Crystal; Space group; Functional; Remark; Orientationally averaged effective hole mass (harmonic average) [m_e]
SrPbTi2O6; Pmm2; WC; doubtful; 0.953
Al4PAs2Sb; Cm; PBE+D3(BJ); -; 0.247